First-principles data

At the MACE-MPA-0 (machine-learned potential) level, HfZrW4 in F-43m shows a shear modulus (Hill average) of 90.73 GPa, a Young's modulus (Hill average) of 242.0 GPa, an elastic constant C11 of 343.1 GPa, an elastic constant C12 of 191.6 GPa, an elastic constant C44 of 102.3 GPa and a Poisson's ratio (Hill average) of 0.333.
According to EAM (force field), Pt7Ag5 in P2/m has a shear modulus (Hill average) of 53.93 GPa, a Young's modulus (Hill average) of 147.9 GPa, a Poisson's ratio (Hill average) of 0.371, a longitudinal speed of sound in a polycrystal of 3.908 km/s, a transverse speed of sound in a polycrystal of 1.771 km/s and an elastic Debye temperature of 239.3 K.